Q: What does r2SCAN+rVV10 give for GaN(0001), with three F for every four top Ga atoms, after adsorbing 5.7 HF per nm² (1.05 nm² cell) (remark: a rebuilt layer, which a real surface needn't reach; from a provisional projection; the polar slab has an unscreened field)?
A: The mean ICOHP of the intact back bonds to Ga before the modification (surface F bonded to 1 H of the added atoms) is -4.29 eV and the mean ICOHP of the intact back bonds to Ga after the modification (surface F bonded to 1 H of the added atoms) is -4.53 eV.